DFT results

Q: What does r²SCAN on HSE06 geometries give for a defect pair of boron incorporated on the aluminum sublattice and magnesium incorporated on the aluminum sublattice (B_Al–Mg_Al) in wurtzite AlN (charge 0, spin 1/2, about Cs symmetry, nucleus: N with 1 B at 1.47 Å, 2 Al at 1.90 to 1.91 Å and 1 Mg at 2.12 Å, 3.26 Å from the atom with the most spin) (remark: the sign means little, as η is near 1)?
A: The ¹⁴N NQCC is 1.05 MHz.